Simulation summary

We ran r2SCAN+rVV10 on Cu2IrO3 (C2/m, No. 12) and found that its maximum local magnetic moment is 0.74 μB, its net magnetization is 0.17 T, its absolute value of the spin polarization at E_F is 86 % and its energy change from FM to the most stable non-FM ordering is 23 meV per magnetic atom.
When KSrCuWO6 (F-43m, No. 216) is calculated with DFT-r2SCAN, the maximum local magnetic moment is 1.01 μB, the net magnetization is 0.00 T and the energy change from FM to the most stable non-FM ordering is -141 meV per magnetic atom.
When RbCrO2 (R-3m, No. 166) is calculated with DFT-r2SCAN, the maximum local magnetic moment is 2.49 μB, the net magnetization is 0.00 T and the energy change from FM to the most stable non-FM ordering is -1 meV per magnetic atom.
When TlCoF6 (Fm-3m, No. 225) is calculated with DFT-HSE06, the maximum local magnetic moment is 3.18 μB, the net magnetization is 0.00 T and the energy change from FM to the most stable non-FM ordering is -22 meV per magnetic atom.
When Ac2NiMnO6 (R-3, No. 148) is calculated with B3LYP, the maximum local magnetic moment is 2.68 μB, the net magnetization is 0.47 T and the energy change from FM to the most stable non-FM ordering is 30 meV per magnetic atom.
We ran r2SCAN+U on BaNi2Ge2O8 (P-1, No. 2) and found that its maximum local magnetic moment is 1.00 μB and its net magnetization is 0.00 T.
When Fe2GeO5 (I41/amd) is calculated with r2SCAN+U, the maximum local magnetic moment is 4.02 μB, the net magnetization is 0.00 T and the energy change from FM to the most stable non-FM ordering is -59.3 meV per magnetic atom.
When NaMnF4 (P2/c, No. 13) is calculated with DFT-r2SCAN (remark: the magnetic order is undecided), the maximum local magnetic moment is 3.20 μB, the net magnetization is 0.61 T and the energy change from FM to the most stable non-FM ordering is -0.2 meV per magnetic atom. When NaMnF4 (phase not stated) is measured, the ordered moment is 3.52 μB (for Mn, 4 K, neutron powder diffraction).